SnCdTe2 (P4mm) by LDA (remark: doubtful: it includes the strain energy of another functional's geometry) → E_f 0.02 eV per atom
Al5Ga3As8 (P3m1), P3m1 ordered phase, 25% dissimilar pairs by GGA-PBE → E_f -0.43 eV per atom
ReMoS3Se (P3m1) by PBE+D3(BJ) → E_f -0.62 eV per atom
L12 Ni3Ge by LDA → E_f -0.31 eV per atom [expt.: formation enthalpy -117 kJ/mol]
Nb2SSe2Te (P3m1) by rev-vdW-DF2 → E_f -0.85 eV per atom
Al3ScC3 (P63/mmc) by LAK (remark: doubtful: it includes the strain energy of another functional's geometry) → E_f -0.47 eV per atom
Ti2BaSb2S (P4/mmm) by GGA-PBEsol → E_f -1.01 eV per atom
cubic double perovskite OsCdBa2O6 by MACE-MPA-0 (machine-learned potential) → E_f -1.97 eV per atom
NbTa3S8 (Pmm2) by GGA-PBEsol (remark: doubtful: it includes the strain energy of another functional's geometry) → E_f -1.12 eV per atom
AlBP2 (P-3m1) by r²SCAN (remark: doubtful: it includes the strain energy of another functional's geometry) → E_f 0.12 eV per atom
MoSSe (P-6m2) by LDA → E_f -0.90 eV per atom
Mg4TeSSe2 (Pm) by MACE-MPA-0 (machine-learned potential) → E_f -1.18 eV per atom